Q: What does HISS+SOC give for NbS2Te2W (Cm)?
A: The calculated band gap is 0.00 eV.

Q: What does HSE06 hybrid DFT give for OSeZn2 (P3m1) (pressurized to 1 GPa)?
A: The calculated band gap is 0.00 eV.

Q: What does DFT (PBEsol) give for C6Li2N6RuZn (Fm-3m)?
A: The calculated band gap is 2.75 eV.

Q: What does HSE06 hybrid DFT give for AuTiW (P-3m1)?
A: The calculated band gap is 0.00 eV.

Task: estimate the r²SCAN-L result for O8SrW2Zn (I-4).
Answer: calculated band gap 2.73 eV

Q: What does HSE06 hybrid DFT give for Tl4PI (R-3m) (on the lattice of Cs4PI)?
A: The calculated band gap is 0.37 eV.

Q: What does DFT (PBEsol) give for SrPdGe3 (I4mm)?
A: The calculated band gap is 0.00 eV.
Experimentally, it has a band gap of 0 eV (BaNiSn3 type, a metal, no gap).

Q: What does HSE06 hybrid DFT give for CoCuEr (Imma) (remark: doubtful: it relaxed to a cell whose proportions differ from the given one's by over 8%)?
A: The calculated band gap is 0.00 eV.

Q: What does HSE06 hybrid DFT give for In2RhSc3 (P4/mmm)?
A: The calculated band gap is 0.00 eV.

Task: estimate the HSEsol result for InSc3Zn2 (P4/mmm).
Answer: calculated band gap 0.00 eV

Task: estimate the PBEsol+D3(BJ) result for Li2In2S3Se (C2).
Answer: calculated band gap 1.89 eV

Q: What does vdW-DF-cx give for CHf3O2 (Immm) (-2% (001) biaxial strain)?
A: The calculated band gap is 0.00 eV.

Q: What does evGW0@r²SCAN give for ordered Rb2Se0.5Te0.5 (R-3m)?
A: The calculated band gap is 3.62 eV.

Q: What does SOGGA11 give for Na3WO3F3 (R3) (+2.4% uniaxial strain along [0001])?
A: The calculated band gap is 5.01 eV.

Q: What does HSE06 hybrid DFT give for MgN2SrZn (I4mm)?
A: The calculated band gap is 0.89 eV.

Q: What does optB88-vdW give for InSSeY (R3m)?
A: The calculated band gap is 0.90 eV.